When a F_Te center in tellurantimony (Sb2Te3) (substitutional site 3a, coordination number 6 with Sb ligands, mean bond length at the site 3.16 Å) is calculated with HSE06 (remark: an unsure finite-size correction; spin-orbit coupling matters here, and is left out; this method missed its lab check), the (1+/1−) defect level above the top of the valence band is 0.24 eV and the (1+/1−) defect level below the bottom of the conduction band is 0.19 eV.

We ran r2SCAN+rVV10 on the reaction N-H* + ZrCp(NMe2)3 → N-Zr(C5H5)(NMe2)2* + HNMe2 (first ligand exchange) on NH2/H-terminated AlN(10-10), with one NH2 per surface Al and one H per surface N (0.93 nm² simulation cell) and found that its QTAIM (Bader) charge of the reacting H atom at the transition state is 0.46 e and its QTAIM (Bader) charge of the reacting Zr atom at the transition state is 2.35 e.

We ran r2SCAN ΔSCF on a Zn atom (neighbours O at 1.89, 2.01, 2.01 and 2.14 Å; nearest metal Zn at 2.72 Å; 2.88 Å from the defect) at interstitial H (charge +1; as a hydroxyl; nearest metals In at 2.6 Å, In at 2.7 Å, In at 2.8 Å, Ga at 2.8 Å and Zn at 2.9 Å) in amorphous InGaZnO4 quenched at 270 K/ps (remark: not checked against measurements; a learned potential made the glass; includes a lasting rearrangement of the glass; without the cell's charged background, about 0.2 eV higher per unit of positive charge) and found that its Zn 2p core-level shift (CLS) from the mean Zn binding energy in the pristine film is 0.32 eV.

We ran r2SCAN on Ru on Al's site in α-Al2O3 in R-3c (net spin 2 μB at charge -3 and 1 μB at charge -4, in a metastable form at charge -3) (remark: one charge is never the lowest (negative U); an unsure charge correction; one vibration describes it poorly; from an extrapolated curve; such values missed their lab check) and found that its Huang–Rhys factor in charge state -4, starting from the geometry of charge state -3 is 59.

When cleavage through a sheet of interstitial C in the (0001) plane of Ru in P63/mmc (3.95 C per nm² or 1 per 4 primitive cells of the plane, neutral cell, cut between atomic planes 2.13 Å apart) is calculated with PBEsol on rescaled r2SCAN geometries (remark: not checked against measurements), the change in rigid work of separation per C atom relative to the pure crystal is -0.66 eV, the ideal cleavage strength (rigid separation, estimated at the opening where the r2SCAN stress peaks) is 44.1 GPa and the peak traction change Δσ_max/σ_max,0 relative to the pure crystal (estimated at the r²SCAN peak opening) is 4.7 %.

When an unsupported 4-cation-layer (101) slab cleaved from ferroelectric o-HfO2 (Pca21) (c as polar axis, F⁻ bound to the positive polar surface and F on O sites of the negative one, areal density 1 per 36 Å² each) is calculated with r2SCAN+rVV10 (remark: not checked against measurements), the mean bond length of F bound to 1 cation (at the polarization's positive face) is 1.93 Å, the mean Bader charge of F bound to 1 cation (at the polarization's positive face) is -0.73 e, the mean d(M–O_2c) at the P⁺ surface is 2.00 Å, the mean Bader charge qB of μ_2-O at the surface on the positive side of the polarization is -1.26 e, the mean d(M–O_3c) at the P⁺ surface is 2.11 Å and the mean Bader charge qB of μ_3-O at the surface on the positive side of the polarization is -1.31 e.

We ran PBEsol ΔSCF on r2SCAN+rVV10 geometries on a C atom (in C3H6O2; bonded to 3 H and C) of reacted EtCOOH (turned into C4H9O2 (with CH3 from the slab, on Si)) on (101) surface of α-cristobalite SiO2 bearing 2.4 trimethylsiloxy and 2.4 OH groups per square nanometer (0.61 nm⁻² coverage) (remark: its lab check passed, but had no case like this; one of several forms of this termination; other products may be lower) and found that its C 1s binding energy (referenced to the vacuum level of the adsorbate-free surface, calibrated to one measured line) is 289.11 eV.

When the F_O defect in a-In-Zn-O (In/Zn = 1/1) (O site originally coordinated by Zn (1.95 Å) and two In (2.05 and 2.11 Å)) is calculated with HSE06 (relaxed in HSE06) (remark: a learned potential made the glass; not checked against measurements; one site in one model), the energy of reaction of ½F2 with the oxygen vacancy of charge 0 to give a filled site of charge +1 (Fermi level at the bottom of the conduction band, negative if energetically favourable) is -4.36 eV and the energy of reaction of ½F2 with the oxygen vacancy of charge +2 to give a filled site of charge +1 (Fermi level at the bottom of the conduction band, negative if energetically favourable) is -4.39 eV.